Simulation summary

tetragonal Ga3Rh2Ru in P4/mmm, No. 123 was studied in AM05 (remark: doubtful: it includes the strain energy of another functional's geometry), where its formation energy equals -0.62 eV/atom.
Within r2SCAN, orthorhombic Co5Mn3 in Pmm2, No. 25 is found to have a magnetic moment of 2.08 μB/atom.
Within r2SCAN, PbHg2Se2Te in P3m1 is found to have a density of states within about 0.2 eV of the Fermi level of 0.214 states/eV per atom.
Within vdW-DF, Hf2CrSi2 in C2/m (no spin) (remark: doubtful: it includes the strain energy of another functional's geometry) is found to have an energy relative to the ferromagnetic start of 94.53 meV per Cr atom.
Pb2SnZnTe4 in P4/mmm was studied in HSE06 (remark: doubtful: it includes the strain energy of another functional's geometry), where its formation energy equals -0.30 eV/atom.
Within DD-r2SCANH, C5H8Se3 in C2/c is found to have a calculated smallest direct gap of 4.016 eV.
Within r2SCAN, orthorhombic FeCu5 in Cmmm, No. 65 is found to have a formation energy of 0.11 eV/atom.
Sr4MgO5 in I4/m was studied in rigid-ion Morse (force field), where its lowest optical phonon at the zone centre (negative if imaginary) equals -199.7 cm⁻¹.
TiTa in Pmmn (on the lattice of TiMo) was studied in LDA, where its calculated band gap equals 0.00 eV.
Within HSE06, hexagonal SrNiO3 in P63/mmc is found to have a calculated band gap of 3.02 eV.
C10H14O4Pt in P-1 was studied in HSE06+D3, where its longest distance from Pt to its first shell of neighbours equals 1.985 Å.
monoclinic Cr2MoTaC2 in Pm, No. 6 was studied in r2SCAN, where its mean distance from the Ta site to its 3 nearest neighbours equals 2.136 Å.
CsBiSSe in R3m (+1.6% biaxial strain in the (0001) plane) was studied in r2SCAN+SOC, where its volume equals 33.3 Å³/atom.
Within PET-MAD-S 1.6 (machine-learned potential), orthorhombic BiNa2Tl in Pmmn, No. 59 is found to have a lowest optical phonon at the zone centre (negative if imaginary) of 29.63 cm⁻¹.
Within optPBE-vdW, In2Al4As3P3 in P3m1 (+0.75% biaxial strain in the (0001) plane) (remark: doubtful) is found to have an electron effective mass of 0.36 m_e.
Ba4O3 in R-3m (at 4 GPa) was studied in HSE06, where its calculated band gap equals 0.00 eV.
Within rev-vdW-DF2, monoclinic ZrS2Br2 in C2/m, No. 12 is found to have a calculated band gap of 1.38 eV.
Within HSE06, monoclinic ordered In0.125Ga0.625Al0.25As in C2, No. 5 (1.5 GPa) is found to have a lattice constant a of 8.059 Å, a lattice constant b of 11.38 Å, a lattice constant c of 8.061 Å, a density of 5.016 g/cm³, a mean distance to the nearest neighbour of 2.450 Å and a shortest distance from Ga to its first shell of neighbours of 2.420 Å.
orthorhombic Cu3Pt in Pmm2, No. 25 (uniaxial strain ∥ [010]: -3%) was studied in r2SCAN, where its reflectance at 589 nm equals 64.19 %, its refractive index at 589 nm equals 2.401, its extinction coefficient at 589 nm equals 3.905, its refractive index at 193 nm equals 1.350 and its extinction coefficient at 193 nm equals 1.694.
tetragonal Al3CoRu2 in P4/mmm, No. 123 was studied in LDA (remark: doubtful: it includes the strain energy of another functional's geometry), where its formation energy equals -0.62 eV/atom.
TaRuW2Mo2 in I4/mmm was studied in r2SCAN, where its density equals 14.75 g/cm³, its mean distance to the nearest neighbour equals 2.730 Å, its lattice constant a equals 4.461 Å, its lattice constant c equals 19.04 Å and its mean distance from the Ru site to its 8 nearest neighbours equals 2.728 Å.
Within r2SCAN, orthorhombic Zn2CuAu in Pmmn, No. 59 (ε_biax = -2.4% in the (001) plane, all other strains zero) (remark: without LO-TO splitting) is found to have a highest zone-center phonon of 230 cm-1.
triclinic Pd4Ni4PtFeTi2 in P1, No. 1 was studied in PET-OMat-S (machine-learned potential) (remark: without LO-TO splitting), where its highest zone-center phonon equals 256 cm-1.
triclinic C3H5NTe2 in P-1, No. 2 was studied in GW (G0W0@HSE06), where its calculated band gap equals 4.02 eV.
orthorhombic ordered Mo0.75W0.25Te2 in Imm2, No. 44 was studied in MS2 (remark: doubtful), where its electron effective mass equals 0.50 m_e.
Within r2SCAN, BaRhSi in P213 (-3% biaxial strain in the (110) plane) is found to have a density of states within about 0.4 eV of the Fermi level of 0.627 states/eV per atom and a mean in-plane stress, positive in tension of -2.315 GPa.
Within PBEsol+D3(BJ), trigonal SnMgBr6 in P312, No. 149 (remark: without LO-TO splitting) is found to have a highest zone-center phonon of 235 cm-1.
spinel CdAl2O4 in Fd-3m (at 4 GPa) was studied in OFR2 (remark: doubtful), where its hole mass (harmonic mean over directions) equals 0.740 m_e.
cubic MnFe4AgSe8 in F-43m, No. 216 was studied in SCAN+rVV10 (remark: not the ground state), where its magnetic moment equals 1.10 μB/atom.
Within LDA, orthorhombic ordered Hf0.5Ti0.5VSi2 in Pmmm, No. 47 (remark: doubtful: it includes the strain energy of another functional's geometry) is found to have a formation energy of -0.42 eV/atom.
monoclinic VTiHfSe6 in Cm, No. 8 (uniaxial strain ∥ [010]: +1.5%) was studied in HSE06+D3(BJ), where its calculated band gap equals 0.00 eV.
Within LDA, orthorhombic CuNiCoAl in Pmmm, No. 47 (remark: doubtful: it relaxed to a cell whose proportions differ from the given one's by over 8%) is found to have a magnetic moment of 0.00 μB/atom.